ordered Hf0.5Zr0.5O2 in P2_1, Er_Hf, alloy with ordered site occupancies by r2SCAN with HSE06 band edges + a polaron self-interaction correction (remark: a charge may not be stable; the host's gap may be too narrow; the carriers probably lie mostly on the host's atoms; this method missed its lab check; 4f levels left out) → acceptor level (0/-) above Ev 0.81 eV, acceptor level (0/-) below Ec 4.89 eV